First-principles data

Cu at the coincidence-site interface formed by joining Ir(111) to Ti(0001), 1 solute per 1.02 nm², 16:13 surface unit cell match, twist angle 13.9°, Ti strain 2.7% and 2.7%
functional: r2SCAN
remark: not checked against measurements; an idealized interface, with no sites tried inside the Ti; the interface's composition is only metastable; a lower structure may exist; the conductor would break within itself first
free-surface segregation energy from a substitutional site in bulk Ir (negative if bound) (solute on the Ti fracture surface): -0.03 eV

coherent Ir(111)/Ru(0001) interface doped with Si, 1 solute per 0.77 nm², 1:1 surface unit cell match, twist angle 0°, Ru strain 0.5% and 0.5%
functional: r2SCAN
remark: not checked against measurements; an idealized interface, with no sites tried inside the Ru; the conductor would break within itself first
free-surface segregation energy from a substitutional site in bulk Ir (negative if bound) (solute on the Ru fracture surface): -0.64 eV

interfacial Sn in the Ir(111)/SiO2(0001) coincidence interface (crystalline SiO2, α-quartz structure, O-terminated), 0.83 nm² of interface per solute atom, surface cell ratio 13:4, relative rotation 13.9°, residual SiO2 strain -0.4% / -0.4%
functional: r2SCAN
remark: not checked against measurements; an idealized interface, with no sites tried inside the SiO2; the partner has distorted; the fracture surfaces are metastable; the bare oxygen-rich face may have a lower form
free-surface segregation energy from a substitutional site in bulk Ir (negative if bound) (solute on the Ir fracture surface): -2.18 eV

Mo segregated at the Σ9 (221)[1-10] symmetric tilt grain boundary in fcc Ir, one solute per 0.89 nm² of boundary area
functional: r2SCAN
remark: not checked against measurements
free-surface segregation energy from a substitutional site in bulk Ir (negative if bound) (solute at its most stable site on either fracture surface): -0.41 eV